{"compound": "tantalum molybdenum nitride (TaMoN2)", "space_group": "No. 187", "method": "GGA-PBEsol", "near-Fermi-level density of states (DOS, window half-width ≈ 0.4 eV) [states/eV per atom]": 0.424}
{"compound": "SnHf4GeSi2O16", "space_group": "No. 115", "system": "neutral V(O) (site 1 of 4), vs. pure elements, 24 atoms/cell", "method": "TPSS", "remark": "doubtful: it includes the strain energy of another functional's geometry", "formation energy E_f [eV]": 5.61}